Computed values

When NiCoSnS₄ [P4₁22] is calculated with r2SCAN+rVV10, the largest atom-resolved magnetic moment is 2.19 μ_B and the saturation magnetisation μ_0M_s is 0.09 T. When ZrTaCo₂(001) [Pmmn] (NM calculation) is calculated with DFT (PBEsol), the work function is 3.67 eV. We ran r2SCAN meta-GGA on ZnZrN₂ [P6₃mc] and found that its G-modulus is 88 GPa and its tensile modulus is 229 GPa. When Ga₂RuO₆ [Pnnm] is calculated with r2SCAN meta-GGA, the volume per atom is 12.0 Å³ per atom. We ran r2SCAN meta-GGA on Cs₂BaI₄ [I4̄2d] and found that its G-modulus is 3 GPa and its tensile modulus is 9 GPa. When GaTaO₂ [Cmcm] is calculated with r2SCAN meta-GGA, the volume per atom is 14.7 Å³ per atom. When BaCdInBi2 [R-3m] is calculated with r2SCAN+rVV10, the volume per atom is 35.7 Å³ per atom. When YbFeSiO₅ [P1̄] is calculated with r2SCAN meta-GGA (remark: the magnetic order is undecided), the largest atom-resolved magnetic moment is 3.67 μ_B, the saturation magnetisation μ_0M_s is 0.08 T, the abs(P(EF)) is 75 % and the energy advantage of parallel spin alignment over the best alternative arrangement is -69.7 meV per magnetic atom.